Simulation summary

DFT (r2SCAN) gives Mg9Zn2GaSe12(312) surface in Cm, no. 8 a surface energy of 0.48 J/m².
DFT (r2SCAN) gives WRu6Si in P-6m2, no. 187 a volume of 13.7 Å³ per atom.
G0W0 from r2SCAN (with r2SCAN's spin-orbit coupling added) predicts that Cs4ZnSe3 in P-1, no. 2 has a calculated least direct gap by G0W0 with spin-orbit coupling of 3.57 eV and a calculated excess of the least direct gap over the band gap by G0W0 with spin-orbit coupling of 0.00 eV.
DFT (r2SCAN) predicts that AlIr2O6 in P2_1/c, no. 14 has a bulk modulus of 267 GPa.
DFT (r2SCAN) gives the (110) surface of Ti9Ni2Ru18B8 in P4/mbm a surface energy of 2.64 J/m².
r2SCAN+rVV10 predicts that Hf2Ta5Ge2C6 in R-3m has a magnetic moment of 0.00 μB per atom.
r2SCAN+rVV10 gives SiO2 in P-1 a bulk modulus of 15 GPa. Experimentally, SiO2 (amorphous) has a bulk modulus of 38 GPa (293 K).
hybrid DFT (HSE06) predicts that GdAg14Cd6GaSn6Te14Se14 in C2, no. 5 has a calculated band gap of 0.67 eV.